rVV10 run on Hf2VS2Se4 [P-3m1], +1.6% uniaxial strain along [0001] finished: volume = 24 Å³ per atom
PET-OMat-S (machine-learned potential) run on Ti2Fe3Al [P4/mmm], +1% uniaxial strain along [001] finished: volume = 13 Å³ per atom
r2SCAN run on W6Ni7 [R-3m], +1.5% biaxial strain in the (0001) plane finished: volume = 13 Å³ per atom
BLYP run on C15 CaPt2 [Fd-3m] finished: volume = 20 Å³ per atom